A Cl atom (in Cl3Si; bonded to Si, and to Al of the surface; Cl-Si 2.24 Å, Cl-surface Al 2.34 Å) of the adsorbed product of the step Si2Cl6 → SiCl3* + SiCl3* (SiCl3 = trichlorosilyl) on clean AlN(10-10) slab (adsorbed at a surface density of 1.08 × 10¹⁴ per cm²) was studied in PBEsol ΔSCF on r²SCAN+rVV10 geometries (remark: not checked against measurements; the product may have lower forms), where its core-level Cl 2p3/2 binding-energy shift (relative to Cl bonded to Si in gaseous Si2Cl6) equals -1.66 eV.

A Cl atom (in Cl3Si; bonded to Si; Cl-Si 2.01 Å; one of 2 alike) of reacted SiCl4 (split into Cl3Si (on O) and Cl (on In)) on adsorbate-free In2O3(111) in the bixbyite structure (adsorbed at a surface density of 0.56 × 10¹⁴ per cm²) was studied in PBEsol ΔSCF on r²SCAN+rVV10 geometries (remark: not checked against measurements; other products may be lower), where its core-level Cl 2p3/2 binding-energy shift (relative to Cl bonded to Si in gaseous SiCl4) equals -1.04 eV.

Within PBEsol ΔSCF on r²SCAN+rVV10 geometries, a Cl atom (bonded to Mo) of intact adsorbed MoO2Cl2 on clean wz-ZnO(10-10) surface (adsorbed at a surface density of 0.75 × 10¹⁴ per cm²) (remark: not checked against measurements; partly dissociated, with a bond stretched by over 18%; at best metastable, as a reacted form is lower; less sure, as electrons probably drifted into a level that the hole pulls down) is found to have a core-level Cl 2p3/2 binding-energy shift (relative to Cl bonded to Mo in gaseous MoO2Cl2) of -2.35 eV.

A Cl atom (bonded to Si, and to W of the surface) of intact adsorbed SiH2Cl2 on bare W(110) (coverage 0.88 per nm²) was studied in r²SCAN ΔSCF on r²SCAN+rVV10 geometries (remark: not checked against measurements; at best metastable, as a reacted form is lower), where its core-level Cl 2p3/2 binding-energy shift (relative to Cl bonded to Si in gaseous SiH2Cl2, after adding the adsorbate-free surface's work function) equals -2.65 eV, its initial-state part of the Cl 2p3/2 shift (relative to Cl bonded to Si in gaseous SiH2Cl2, after adding the adsorbate-free surface's work function) equals 0.44 eV and its final-state (screening) part of the Cl 2p3/2 shift (relative to Cl bonded to Si in gaseous SiH2Cl2, after adding the adsorbate-free surface's work function) equals -3.09 eV.

A Cl atom (in Cl3Mo; bonded to Mo) of the adsorbed product of the step MoCl4* → MoCl3* + Cl* (earlier: MoCl5 dissociates at its bond to Cl) on bare Ir(111) (coverage 0.98 per nm²) was studied in PBEsol ΔSCF on r²SCAN+rVV10 geometries (remark: not checked against measurements; the product may have lower forms; a charge-transfer final state, so the main line may lie higher), where its core-level Cl 2p3/2 binding-energy shift (relative to Cl bonded to H in gaseous HCl, after adding the adsorbate-free surface's work function) equals -4.23 eV.

Within PBEsol ΔSCF on r²SCAN+rVV10 geometries, a Cl atom (bonded to Si of the surface) of reacted HCl (split into Cl (on Si) and H (on C)) on non-passivated (11-20) surface of 4H-SiC (adsorbed at a surface density of 0.93 × 10¹⁴ per cm²) (remark: not checked against measurements; other products may be lower) is found to have a core-level Cl 2p3/2 binding-energy shift (relative to Cl bonded to H in gaseous HCl) of -3.28 eV.

Within PBEsol ΔSCF on r²SCAN+rVV10 geometries, a Cl atom (in Cl4Ta; bonded to Ta; one of 2 alike) of reacted TaCl5 (split into Cl4Ta (on Mo and O) and Cl (on Mo)) on (110) surface of molybdenum with a 2×1 superstructure of oxygen in threefold hollows at half-monolayer coverage (adsorbed at a surface density of 0.89 × 10¹⁴ per cm²) (remark: not checked against measurements; other products may be lower) is found to have a core-level Cl 2p3/2 binding-energy shift (relative to Cl bonded to Ta in gaseous TaCl5, a mean over 5 such atoms, after adding the adsorbate-free surface's work function) of -2.32 eV.

Within HSE06 ΔSCF on r²SCAN+rVV10 geometries, a Cl atom (in Cl5Si2; bonded to Si; one of 5 alike) of the adsorbed product of the step O-H* + Si2Cl6 → O-Si(SiCl3)Cl2* + HCl (SiCl3 = trichlorosilyl) on OH-terminated α-quartz SiO2(0001) with 9.7 OH nm⁻² as geminal silanols (adsorbed at a surface density of 0.70 × 10¹⁴ per cm²) (remark: not checked against measurements; the product may have lower forms) is found to have a core-level Cl 2p3/2 binding-energy shift (relative to Cl bonded to Si in gaseous Si2Cl6) of -0.49 eV.

A Cl atom (bonded to 4 Cu of the surface) of adsorbed atomic Cl on bare Cu(100) slab (adsorbed at a surface density of 0.99 × 10¹⁴ per cm²) was studied in PBEsol ΔSCF on r²SCAN+rVV10 geometries (remark: not checked against measurements), where its core-level Cl 2p3/2 binding-energy shift (relative to Cl bonded to H in gaseous HCl, after adding the adsorbate-free surface's work function) equals -3.96 eV.

A Cl atom (bonded to Hf, and to 2 La of the surface) of intact adsorbed HfCl4 on hydroxylated (0001) surface of hexagonal La2O3 with 10.0 OH groups per nm² (adsorbed at a surface density of 0.83 × 10¹⁴ per cm²) was studied in r²SCAN ΔSCF on r²SCAN+rVV10 geometries (remark: not checked against measurements; one of several forms of this termination; the surface is metastable, as it has a lower form; a bond of the surface opens; a little less sure, as it converged slowly), where its core-level Cl 2p3/2 binding-energy shift (relative to Cl bonded to Hf in gaseous HfCl4) equals -3.97 eV and its final-state (screening) part of the Cl 2p3/2 shift (relative to Cl bonded to Hf in gaseous HfCl4) equals -1.26 eV.

A Cl atom (bonded to Ta, and to Hf of the surface; Cl-Ta 2.40 Å, Cl-surface Hf 2.85 Å) of intact adsorbed TaCl5 on pristine monoclinic HfO2(001) (adsorbed at a surface density of 0.95 × 10¹⁴ per cm²) was studied in HSE06 ΔSCF on r²SCAN+rVV10 geometries (remark: not checked against measurements; the surface is metastable, as it has a lower form; at best metastable, as a reacted form is lower), where its core-level Cl 2p3/2 binding-energy shift (relative to Cl bonded to Ta in gaseous TaCl5, a mean over 5 such atoms) equals -1.15 eV.

A Cl atom (bonded to Sn, and to Al of the surface) of intact adsorbed SnCl4 on clean (0001)-oriented α-Al2O3 surface (adsorbed at a surface density of 0.73 × 10¹⁴ per cm²) was studied in PBEsol ΔSCF on r²SCAN+rVV10 geometries (remark: not checked against measurements; partly dissociated, with a bond stretched by over 18%; at best metastable, as a reacted form is lower), where its core-level Cl 2p3/2 binding-energy shift (relative to Cl bonded to Sn in gaseous SnCl4) equals -1.98 eV.